Computed values

formula, space group, case, method, surface energy [J m-2]
(110) BaCa2Mg surface, P4mm, 11.6 Å film, DFT-PBEsol, 0.49
ThSi2-type YSi2, I41/amd, "(110) surface, 5.5 Å film", PET-OMAD-S (machine-learned potential), 0.90